First-principles data

diffusion of the pair of substitutional Cu and a vacancy on Ta sites along the (0001) twin boundary in WC-type TaN was studied in PBEsol (remark: not checked against measurements; not relaxed in its magnetic state), where its excess migration barrier over bulk for the easiest direction equals -0.05 eV and its migration barrier in the easiest direction minus the bulk's, plus the segregation energy equals -1.42 eV.

Within r2SCAN, diffusion of the interstitial C along the coincidence interface of Si-terminated CoSi2(111) with Si-terminated 3C-SiC(111) (9:13 lattice match, 13.9° rotation, strains of 1.5% and 1.5% in SiC) (remark: this method missed its lab check; an idealized interface; the defect's lowest form includes an antisite, and might come apart; some host atoms leave their sites in the lowest form) is found to have an excess migration barrier over bulk for the easiest direction of 1.58 eV and a migration barrier in the easiest direction minus the bulk's, plus the segregation energy of -0.42 eV.

Within PBEsol, diffusion of the Si self-interstitial along the coincidence interface of B20 CoSi(001) with Ru(0001) (5:15 coincidence cell, rotation angle 11.6°, Ru strained by 2.5% and -1.4%) (remark: the same calculation in r2SCAN missed its lab check; an idealized interface; not relaxed in its magnetic state; the defect's lowest form includes an antisite, and might come apart; the interface was relaxed in a higher electronic state) is found to have an excess migration barrier over bulk for the easiest direction of 1.08 eV.